Calculated properties

formula; system; functional; remark; net Rh atom uptake per ALD cycle at 100 °C [atoms/nm²]
thermal ALD of rhodium on Rh(111) with [RhCl(CO)₂]2 as the precursor and N₂O as the co-reactant; doses: 10 Pa for 2 s then 100 Pa for 10 s, with 5 s purges; a mean-field microkinetic model on rev-vdW-DF2 (worse than guessing on published processes); "this model missed its lab check; the model has no sink for the precursor's carbon, so any that stays limits growth; no growth of Rh, with solid RhO2 favoured; that may be false, as this functional puts deposition too far uphill"; 0.00